First-principles data

Compound  Case  Theory  Remark  Zinc-67 isotropic hyperfine constant [MHz]  Smallest-magnitude ⁶⁷Zn A-tensor principal component [MHz]  Intermediate-magnitude principal value of the ⁶⁷Zn hyperfine tensor [MHz]  Largest-magnitude ⁶⁷Zn A-tensor principal component [MHz]
amorphous InGaZnO4 of low density (5.24 g/cm³)  Zn atom (neighbours O at 1.88 and 1.89 Å; H at 1.56 Å; nearest metal Zn at 2.93 Å; 1.56 Å from the defect) at an O vacancy with one H 2.5 Å away (charge 0; as H on metal; the missing O was bonded to 1 Ga and 2 Zn; the metals nearest to the vacant site are Ga at 1.7 Å, Zn at 1.8 Å, Zn at 2.2 Å, Ga at 3.5 Å and Zn at 3.6 Å)  r2SCAN  not checked against measurements; a learned potential made the glass; the isotropic part lacks core polarization; this form is never the stable one in HSE06  -9.5  -5.8  -10.3  -12.4
amorphous Ga-Zn-O with Ga:Zn = 2:1  Zn atom (neighbours O at 1.93, 1.95 and 1.96 Å; nearest metal Zn at 2.86 Å; 1.76 Å from the defect) at an O vacancy (charge +1; the missing O was bonded to 2 Ga and 2 Zn; nearest metals Zn at 1.8 Å, Zn at 1.8 Å, Ga at 2.1 Å, Ga at 2.4 Å and Ga at 3.5 Å)  HSE06 on r2SCAN geometries  not checked against measurements; a learned potential made the glass; the isotropic part lacks core polarization; this form is never the stable one in HSE06  105  98.0  100  118
non-crystalline In–Ga–Zn oxide with [In]:[Ga]:[Zn] = 5:1:6  Zn atom (neighbours O at 1.90, 1.98 and 2.01 Å; nearest metal Zn at 2.72 Å; 1.9 Å from the defect) with the most spin in its sphere at an O vacancy with one H 4.0 Å away (charge 0; as H on metal; the missing O was bonded to 4 Zn; the metals nearest to the vacant site are Zn at 1.7 Å, Zn at 1.9 Å, Zn at 2.0 Å, In at 2.5 Å and Zn at 3.2 Å)  r2SCAN  not checked against measurements; a learned potential made the glass; it may ionize in a larger cell; the isotropic part lacks core polarization; this form is never the stable one in HSE06  246  236  237  264
non-crystalline In–Ga–Zn oxide with [In]:[Ga]:[Zn] = 1:2:1  Zn atom (neighbours O at 1.94, 1.97, 2.01 and 2.05 Å; nearest metal In at 2.96 Å; 4.78 Å from the defect) at an O vacancy with two H 2.4 and 2.7 Å away (charge +1; as H2; the missing O was bonded to 1 In, 1 Ga and 1 Zn; the metals nearest to the vacant site are Ga at 2.0 Å, Zn at 2.0 Å, In at 2.9 Å, Ga at 3.1 Å and Ga at 3.2 Å)  r2SCAN  not checked against measurements; a learned potential made the glass; the isotropic part lacks core polarization; this form is never the stable one in HSE06  12.7  11.9  12.3  13.8
amorphous Ga-Zn-O with Ga:Zn = 1:5  Zn atom (neighbours O at 2.00, 2.00, 2.03 and 2.08 Å; nearest metal Zn at 2.91 Å; 3.36 Å from the defect) at an O vacancy holding one H (charge 0; as H on metal; the missing O was bonded to 2 Ga and 1 Zn; nearest metals Ga at 1.7 Å, Zn at 2.0 Å, Ga at 2.9 Å, Zn at 3.0 Å and Zn at 3.3 Å)  r2SCAN  not checked against measurements; a learned potential made the glass; it may ionize in a larger cell; the isotropic part lacks core polarization; this form is never the stable one in HSE06  46.8  42.7  46.4  51.2
non-crystalline In–Ga–Zn oxide with [In]:[Ga]:[Zn] = 1:4:1  Zn atom (neighbours O at 1.92, 1.95 and 2.03 Å; nearest metal Ga at 2.56 Å; 2.07 Å from the defect) at an O vacancy with one H 3.7 Å away (charge 0; as H on metal; the missing O was bonded to 3 Ga; the metals nearest to the vacant site are Ga at 1.5 Å, Zn at 2.1 Å, Ga at 2.6 Å, Ga at 3.1 Å and In at 4.0 Å)  r2SCAN  not checked against measurements; a learned potential made the glass; the isotropic part lacks core polarization; this form is never the stable one in HSE06  253  237  243  280
non-crystalline In–Ga–Zn oxide with [In]:[Ga]:[Zn] = 1:3:6  Zn atom (neighbours O at 1.95, 1.97, 2.08 and 2.11 Å; nearest metal Zn at 2.77 Å; 2.52 Å from the defect) at an O vacancy holding one H (charge 0; as H on metal; the missing O was bonded to 1 Ga and 3 Zn; nearest metals Zn at 1.5 Å, Ga at 2.0 Å, Zn at 2.5 Å, Ga at 3.1 Å and Zn at 3.1 Å)  HSE06 on r2SCAN geometries  not checked against measurements; a learned potential made the glass; the isotropic part lacks core polarization; this form is never the stable one in HSE06  9.0  7.8  8.0  11.1